DFT results

the transition state in the aqueous cleavage of the Hf-O bond of HfF3-OHf(OH)3 (a cluster model of HfO2) by water, 3 further explicit waters, in pure water, hydrolysis; at this point: Hf-O breaks by ωB97M-V/SMD//B3LYP-D4 → Hf-O Wiberg bond order (bond to the leaving group) 0.06, intrinsic atomic orbital charge on the central Hf 1.89 e, intrinsic atomic orbital charge on the leaving O -0.84 e
h-BN, Be_B–V_N pair, at the measured lattice, charge -2, atom: N with 2 B at 1.40 to 1.41 Å and 1 Be at 1.60 Å, 1.6 Å from the defect by r2SCAN → Bader charge of N (ground state) -2.25 e, change in the Bader charge of N (from the perfect crystal) -0.03 e